vdW-DF2 run on ScZr2Zn6 (P6/mmm), (10-10) surface, 19.2 Å film finished: D(E) averaged from about 0.2 eV below to about 0.2 eV above EF = 0.961 states/eV per atom
HSEsol run on Al3Zn2Y3(110) surface (Cmcm, no. 63), slab thickness = 8.1 Å finished: D(E) averaged from about 0.2 eV below to about 0.2 eV above EF = 0.549 states/eV per atom
HSE06 run on Ni2Zr2Sc(100) surface (P4/mbm, no. 127), slab thickness = 7.3 Å finished: D(E) averaged from about 0.2 eV below to about 0.2 eV above EF = 0.632 states/eV per atom
PBEsol run on Al3NiPtRu(110) surface (P4mm, no. 99), slab thickness = 6.4 Å (remark: doubtful) finished: D(E) averaged from about 0.2 eV below to about 0.2 eV above EF = 0.337 states/eV per atom
PBEsol run on GaZnAu2Sr(100) surface (I-4m2, no. 119), slab thickness = 6.4 Å (remark: doubtful) finished: D(E) averaged from about 0.2 eV below to about 0.2 eV above EF = 0.446 states/eV per atom
HSE06 run on Cu3Ca2O5(100) surface (Cmmm, no. 65), slab thickness = 7.7 Å finished: D(E) averaged from about 0.2 eV below to about 0.2 eV above EF = 0.303 states/eV per atom
vdW-DF run on Sn2Ni4YLa(11-20) surface (P-6m2, no. 187), slab thickness = 6.5 Å finished: D(E) averaged from about 0.2 eV below to about 0.2 eV above EF = 0.846 states/eV per atom
r2SCAN+SOC run on Cu3Ge (I4/mmm), (100) surface, 7.3 Å film finished: D(E) averaged from about 0.2 eV below to about 0.2 eV above EF = 0.328 states/eV per atom